## BiAu3 (Pmmn)
GGA-PBE results
density of states within about 0.2 eV of the Fermi energy: 0.440 states/eV per atom

## 4H-silicon carbide (P6_3mc), (10-10) facet, 5.3 Å film with H-terminated surfaces
GGA-PBEsol results
surface formation energy with respect to the bulk and H2 molecules: -0.019 J m⁻²

## Nb2TaN3 (Amm2), (010) facet, 5.9 Å thick film
PET-OMat-S (machine-learned potential) results
surface energy: 2.64 J m⁻²

## Pd2GeSi (Pmc2_1)
LDA (VWN) results
density of states within about 0.4 eV of the Fermi energy: 0.279 states/eV per atom